Calculated properties

At the r²SCAN level, the substitutional Co-P pair (both on Cu sites) in cubic copper (No. 225) (108-site supercell, 2.44 Å apart, on lattice sites 2.53 Å apart, sharing 4 host neighbours) (remark: a lower filling of the d orbitals may be missing) shows an atomic magnetic moment of cobalt of 1.68 Bohr magnetons and an atomic magnetic moment of phosphorus of 0.00 Bohr magnetons.
According to PBEsol on r2SCAN geometries, cobalt on the silicon site in orthorhombic zirconium disilicide (No. 63) (the lowest of the inequivalent sites) has an atomic magnetic moment of cobalt of 0 Bohr magnetons.
According to r2SCAN+rVV10 on rescaled PBEsol geometries, the solute element Co at the (111)-oriented free surface of cubic iridium (No. 225) (unreconstructed, with the B step (close-packed, with a triangular microfacet), on the vicinal (332) surface with terraces 12.5 Å wide, one Co per 8.1 Å of step, with Co in place of a top-layer Ir atom at the step's foot) has an atomic magnetic moment of cobalt of 2.0 Bohr magnetons.